First-principles data

trigonal Au3RbTe2 in P-3m1, No. 164; DD-RSH-CAM; calculated band gap Eg 2.74 eV
In3Al2P2Sb3 in R3m, +3% biaxial strain in the (0001) plane; PBEsol0; calculated band gap Eg 0.95 eV